DFT-PBE gives tetragonal SnSi₃ (space group P4̄m2) a lattice constant a of 4.061 Å and a lattice constant c of 5.790 Å.
DFT-PBE gives a (100) film of BaSi (about 8 Å thick) a lattice constant a of 4.149 Å, a lattice constant b of 12.12 Å, a mean distance to the nearest neighbour of 2.917 Å and a height between the outermost atoms of 4.861 Å.
DFT-PBEsol predicts that Fe substituting for Al in AlBN2 (space group P3m1) (under -1.6% of biaxial strain in the (0001) plane, 1 in 9) has a lattice constant a of 2.806 Å, a lattice constant c of 4.728 Å, a mean distance from the doped site to its 4 nearest neighbours of 1.868 Å and a change in volume per atom of 0.775 %.
DFT-PBEsol predicts that a hydrogen-on-oxygen substitution (next to 2 Ti) in orthorhombic TiBaO₃ (space group Amm2) (16.7% H) has a lattice constant a of 4.069 Å, a lattice constant b of 5.611 Å, a lattice constant c of 5.611 Å, a mean distance from the doped site to its 2 nearest neighbours of 2.163 Å and a change in volume per atom of 0.182 %.
DFT-r2SCAN gives a germanium-on-gallium substitution in tetragonal AlGaIn₂N₄ (space group I4̄) (1 in 4) a lattice constant a of 4.760 Å, a lattice constant c of 9.258 Å, a mean distance from the doped site to its 4 nearest neighbours of 1.895 Å and a change in volume per atom of 0.489 %.
PBE+D3(BJ) predicts that a tin-on-indium substitution (6-fold site) in rhombohedral In₂ZnS₄ (space group R3m) (25% Sn) has a lattice constant a of 3.892 Å, a lattice constant c of 36.82 Å, a mean distance from the doped site to its 6 nearest neighbours of 2.708 Å and a change in volume per atom of 1.341 %.
DFT-PBEsol predicts that a zinc-on-lithium substitution in orthorhombic LiC₆ (space group Cmmm) (1 in 4) has a lattice constant a of 4.286 Å, a lattice constant b of 7.434 Å, a lattice constant c of 4.360 Å, a mean distance from the doped site to its 12 nearest neighbours of 2.746 Å and a change in volume per atom of 17.92 %.
DFT-r2SCAN predicts that a tungsten-on-niobium substitution (next to 6 Sb) in orthorhombic Nb₃TaAs₂Sb₂ (space group Pmm2) (16.7% W) has a lattice constant a of 3.562 Å, a lattice constant b of 3.573 Å, a lattice constant c of 12.08 Å, a mean distance from the doped site to its 6 nearest neighbours of 2.740 Å and a change in volume per atom of -1.119 %.